DFT results

When V2Ag5O8 in P-4 is calculated with r2SCAN, the volume is 15 Å³ per atom.
When In3Se4 in R-3m is calculated with r2SCAN+rVV10, the volume is 25 Å³ per atom.
When Cs2NaBiBr6 in Fm-3m is calculated with r2SCAN+rVV10, the volume is 36 Å³ per atom.
When Pb4BiMg2Nb3O20 in Amm2 is calculated with r2SCAN, the volume is 13 Å³ per atom.